First-principles data

Formula  Symmetry  Case  Functional  Remark  CBM effective mass [m₀]
orthorhombic SiSe<sub>2</sub>  -  -  rev-vdW-DF2  -  0.58
HgZnSn<sub>2</sub>O<sub>6</sub>  R3  +2.4% (0001) biaxial strain, out-of-plane dimension fixed  DFT (PBEsol)  -  0.09
macedonite (PbTiO<sub>3</sub>)  -  ε<sub>biax</sub> = +1% in the (110) plane  mBJ  doubtful  1.14
GeSi<sub>2</sub>O<sub>6</sub>  C2  -  r2SCAN meta-GGA  -  0.53